formula  functional  ΔH_f [eV per atom]  lab value
alpha-alane (AlH3)  PET-MAD (a learned potential that was trained on r²SCAN), at its own relaxed structure and not DFT's  -0.1  formation enthalpy = -11 kJ/mol (298 K, polymeric solid)